Task: estimate the HSE result for the Al–N complex (AlMg–NO) in MgO (magnesium oxide) (charge +1, spin 1/2, about C2v symmetry, nucleus: Mg with 5 O at 2.10 to 2.11 Å and 1 N at 2.24 Å, 2.24 Å from the atom with the most spin) (remark: the isotropic part lacks core polarization).
Answer: isotropic ²⁵Mg hyperfine coupling a 2.22 MHz and axial ²⁵Mg hyperfine coupling b (A∥ = a + 2b) -0.17 MHz